DFT results

ordered PbCdSn<sub>2</sub>Te<sub>3.5</sub>S<sub>0.5</sub> [Cm] | DFT (PBEsol) | mixing energy relative to PbCdSn<sub>2</sub>Te<sub>4</sub> and PbCdSn<sub>2</sub>S<sub>4</sub> in the Imma structure 15.09 meV/atom